Calculated properties

## RbAg$_2$RhF$_6$ [R-3], +1.6% biaxial strain in the (11-20) plane
r2SCAN+D3(BJ)-ATM+SOC results
E(ε) − E(0): 1.025 meV per atom
mean in-plane stress σ$_∥$ (positive = tensile): 0.630 GPa

## Nb$_4$AsP$_3$ [Pmm2], -4.5% biaxial strain in the (001) plane
PET-MAD-S 1.6 (machine-learned potential) results
E(ε) − E(0): 70.45 meV per atom
mean in-plane stress σ$_∥$ (positive = tensile): -16.45 GPa

## tetragonal barium lead oxide [I4/mcm], +1% biaxial strain in the (100) plane
DFT (PBEsol) results
E(ε) − E(0): 1.835 meV per atom
mean in-plane stress σ$_∥$ (positive = tensile): 1.849 GPa

## Li2CdSnS4 [I-42m], +1.5% biaxial strain in the (001) plane
r2SCAN meta-GGA results
E(ε) − E(0): 1.737 meV per atom
mean in-plane stress σ$_∥$ (positive = tensile): 0.804 GPa

## InAlP$_2$ [P-4m2], +0.5% biaxial strain in the (110) plane
BEEF-vdW results
E(ε) − E(0): 0.378 meV per atom
mean in-plane stress σ$_∥$ (positive = tensile): 0.519 GPa

## YGaCO [R-3m], -4.5% uniaxial strain along [1-100]
r2SCAN meta-GGA results
E(ε) − E(0): 24.90 meV per atom
uniaxial tensile stress (negative in compression): -13.05 GPa

## NbAs [I41md], -1% biaxial strain in the (110) plane
r2SCAN+rVV10 results
E(ε) − E(0): 4.560 meV per atom
mean in-plane stress σ$_∥$ (positive = tensile): -4.081 GPa

## CsK$_2$RbAu$_2$P$_2$ [Pm], +2% biaxial strain in the (001) plane, other dimensions held
r2SCAN meta-GGA results
E(ε) − E(0): 3.215 meV per atom
mean in-plane stress σ$_∥$ (positive = tensile): 0.786 GPa

## CdZnTe$_2$ [R3m], +6.75% shear strain between [1-100] and [0001]
DFT-LDA results
E(ε) − E(0): 6.296 meV per atom
shear stress component: 0.966 GPa

## ZnO [P42/mnm], +2.4% uniaxial strain along [001], other dimensions held
r2SCAN meta-GGA results
E(ε) − E(0): 5.076 meV per atom
uniaxial tensile stress (negative in compression): 5.344 GPa

## Rb$_2$SeCl$_4$IBr [I4mm], -1.2% biaxial strain in the (110) plane
r2SCAN meta-GGA results
E(ε) − E(0): 0.731 meV per atom
mean in-plane stress σ$_∥$ (positive = tensile): -0.315 GPa

## delafossite silver indium oxide [R-3m], +1% uniaxial strain along [11-20]
r2SCAN meta-GGA results
E(ε) − E(0): 0.653 meV per atom
uniaxial tensile stress (negative in compression): 1.377 GPa

## In$_3$GaAlSb$_5$ [R3m], +1.5% shear strain between [0001] and [1-100]
r2SCAN meta-GGA results
E(ε) − E(0): 0.521 meV per atom
shear stress component: 0.339 GPa

## InGaAs$_2$ [Cm], +0.75% biaxial strain in the (001) plane
r2SCAN meta-GGA results
E(ε) − E(0): 1.006 meV per atom
mean in-plane stress σ$_∥$ (positive = tensile): 0.833 GPa

## Pb$_5$Se$_4$Te [C2/m], -0.75% uniaxial strain along [001]
SevenNet-0 (machine-learned potential) results
E(ε) − E(0): 0.161 meV per atom
uniaxial tensile stress (negative in compression): -0.219 GPa

## Si3C [Imm2], -4.5% biaxial strain in the (001) plane, other dimensions held
Tersoff (force field) results
E(ε) − E(0): 70.39 meV per atom
mean in-plane stress σ$_∥$ (positive = tensile): -18.77 GPa